Computed values

Crystal, Symmetry, experimental value, Theory, Remark, net magnetic moment μ [Bohr magnetons per atom]
BaCaMgP2, #156, -, DFT-HSE06, -, 0.00
Li4Ca3Si2N6, #12, -, DFT-r2SCAN, -, 0.00
LiPd6Al, #225, -, DFT-r2SCAN, -, 0.00
Sc3Ge, #221, -, DFT-r2SCAN, -, 0.66
NiRu3, #194, -, DFT-r2SCAN, -, 0.00
MgZr2Ga2, P4/mbm, -, DFT-r2SCAN, -, 0.00
ordered Hf0.75Zr0.25N, #221, -, DFT-r2SCAN, -, 0.00
vanadium antimonate, #109, -, DFT-r2SCAN, -, 0.33
TiGe4O10, #2, -, DFT-r2SCAN, -, 0.00
CeSiO4, I41/amd, -, r2SCAN0, -, 0.00
CsHg2I5, #11, -, r2SCAN+rVV10, -, 0.00
Sr2SCl2, #166, -, HSE06+D3, -, 0.00
Sr2MgAl7, P-4m2, -, DFT-r2SCAN, -, 0.00
Ag2Te3, #43, -, r2SCAN+rVV10, -, 0.00
B2 FeCo, Pm-3m, "saturation moment per atom 2.5 μB (ordered CsCl type, 298 K, atomically ordered, approximate value)", OFR2, -, 2.30
Nb2B, #140, -, DFT-r2SCAN, -, 0.00
BaCaSn, #62, -, r2SCAN+rVV10, -, 0.00
Cu3NbTe2Se2, Cmm2, -, r2SCAN+rVV10, -, 0.00
P4ON6, #58, -, DFT-HSE06, -, 0.00
Hf3Ni4Si4, Immm, -, DFT-r2SCAN, -, 0.00
Ni3InGa2, #191, -, DFT-PBEsol, -, 0.00
Rh4ZnSi2, #139, -, DFT-r2SCAN, -, 0.00
BaGd2S4, #62, -, DFT-r2SCAN, the magnetic order is undecided, 0.00
rutile-type vanadium(II) fluoride, -, -, DFT-r2SCAN, -, 0.00